First-principles data

formula; system; method; remark; result
near-interface Si dangling bond (back bonds: 2 N, 1 O) in Si₄O₅N₂ on Si(001); 1.9 Å into the amorphous Si4O5N2 from interface 1, total charge 0, reaction: Si• + HCl → Si-Cl + H; LC-ωPBE; "one path at one site in one model; an end point may not be fully relaxed; not checked against measurements"; "ΔE‡ (forward) 1.05 eV; ETS − EFS 0.86 eV; energy of reaction (final minus initial state) 0.18 eV"
•Si≡C_3 centre near the polar-face 4H-SiC/SiO₂ interface; 0.8 Å into the 4H-SiC from interface 1, the Si face, (0001), of 4H-SiC against SiO2, total charge 0, reaction: Si• + NH3 → Si-NH2 + H; LC-ωPBE; "one path at one site in one model; an end point may not be fully relaxed; more than one step, with one saddle converged; the path dips below its start; not checked against measurements"; ΔE‡ (forward) 2.27 eV
oxygen vacancy near the a-HfO₂/a-InGaZnO₄ interface; 1.9 Å into the amorphous HfO2 from interface 1, total charge +2, reaction: H in the O vacancy + H on a nearby anion → the vacancy + H2; r2SCAN; "one path at one site in one model; the reactants have a lower arrangement; not checked against measurements"; "ΔE‡ (forward) 0.46 eV; energy of reaction (final minus initial state) 0.02 eV"
regular Si-O bond near the interface of SiO2 on Si(001); 0.7 Å into the amorphous SiO2 from interface 1, total charge 0, reaction: among the atoms of Si-O + H2O, a step that breaks O-H and forms Si-O and O-H; HSE06; "one path at one site in one model; a more direct path may be much lower; the reactants have a lower arrangement; not checked against measurements"; ΔE‡ (forward) 1.08 eV